First-principles data

crystal; system; theory; shortest bond from adsorbate C to surface Pd [Å]; shortest bond from adsorbate O to surface Pd [Å]; largest C-O bond length change, adsorbed minus free molecule [Å]; largest change in C-C bond length on adsorption [Å]; largest C-F bond length change, adsorbed minus free molecule [Å]
enol tautomer of hexafluoroacetylacetone adsorbed on a bare palladium (111) surface; coverage 0.95 × 10¹⁴ cm⁻², molecular state; r²SCAN+rVV10; 2.12; 2.15; 0.093; 0.063; 0.015